Compound	Symmetry	Case	Functional	Remark	Result
diamond (carbon)	-	substitutional Ti, charge -1, spin 1/2, about D2d symmetry, nucleus: C with 4 C at 1.49 to 1.56 Å, 2.57 Å from the atom with the most spin, mean of 8 alike	DD-PBE0 on HSE06 geometries	-	isotropic HFCC for ¹³C 37.8 MHz; b(¹³C) (where A∥ = a + 2b) 1.37 MHz; spin density integrated over the atom's Voronoi cell 0.013 electrons
4H-SiC	P63mc	vacancy of C next to a vacancy of Si, 4H polytype, charge -3, spin 1/2, on the hexagonal site of C and the quasi-cubic site of Si, about Cs symmetry, nucleus: C with 4 Si at 1.87 to 1.90 Å, 4.82 Å from the atom with the most spin, mean of 2 alike	DD-PBE0 on HSE06 geometries	-	isotropic HFCC for ¹³C 28.0 MHz; b(¹³C) (where A∥ = a + 2b) 3.01 MHz; spin density integrated over the atom's Voronoi cell 0.035 electrons
α-quartz silica	-	Al-C pair (Al_{Si}–C_{Si}), charge +1, spin 1, about C1 symmetry, nucleus: C with 3 O at 1.25 to 1.29 Å, part of the defect, 2.52 Å from the atom with the most spin	r²SCAN on HSE06 geometries	in a test radical the isotropic part was over 25% off the all-electron value	isotropic HFCC for ¹³C -0.23 MHz; b(¹³C) (where A∥ = a + 2b) 0.44 MHz
wurtzite AlN	P63mc	C on N's site next to a vacancy of Al, charge -1, spin 1/2, about Cs symmetry, nucleus: C with 3 Al at 1.93 to 1.94 Å, part of the defect, 3.4 Å from the atom with the most spin	PBEsol on HSE06 geometries	this charge is never the stable one	isotropic HFCC for ¹³C 1.05 MHz; b(¹³C) (where A∥ = a + 2b) -3.72 MHz; spin density integrated over the atom's Voronoi cell 0.013 electrons
rock salt magnesium oxide	-	O-site C, charge +1, spin 3/2, about Oh symmetry, nucleus: C with 6 Mg at 2.25 Å, part of the defect and with the most spin	PBEsol on HSE06 geometries	-	isotropic HFCC for ¹³C 17.2 MHz; b(¹³C) (where A∥ = a + 2b) 0.00 MHz; spin density integrated over the atom's Voronoi cell 2.050 electrons
monoclinic HfO2	P21/c	C on O's site next to C on O's site, charge +1, spin 1/2, on the O site with 3 Hf at a mean 2.08 Å and the O site with 3 Hf at a mean 2.08 Å, about C1 symmetry, nucleus: C with 1 C at 1.30 Å and 3 Hf at 2.22 to 2.67 Å, part of the defect, 1.3 Å from the atom with the most spin	HSE06	-	isotropic HFCC for ¹³C 6.93 MHz; b(¹³C) (where A∥ = a + 2b) 24.3 MHz; spin density integrated over the atom's Voronoi cell 0.262 electrons; integrated s spin density inside the atomic PAW sphere 0.005 electrons; p contribution to the site's PAW-sphere spin magnetisation 0.115 electrons
diamond cubic silicon	Fd3̄m	C-Zn pair (C_{Si}–Zn_{Si}), charge 0, spin 1, about C3v symmetry, nucleus: C with 3 Si at 1.95 Å and 1 Zn at 2.08 Å, part of the defect, 4.04 Å from the atom with the most spin	PBEsol on HSE06 geometries	-	isotropic HFCC for ¹³C -1.61 MHz; b(¹³C) (where A∥ = a + 2b) -0.66 MHz; spin density integrated over the atom's Voronoi cell 0.019 electrons
α-alumina	-	C interstitial defect, charge +1, spin 1/2, about C1 symmetry, nucleus: C with 2 O at 1.37 to 1.45 Å and 1 Al at 1.86 Å, part of the defect and with the most spin	DD-PBE0 on HSE06 geometries	this charge is never the stable one	isotropic HFCC for ¹³C 164 MHz; b(¹³C) (where A∥ = a + 2b) 88.3 MHz; spin density integrated over the atom's Voronoi cell 0.733 electrons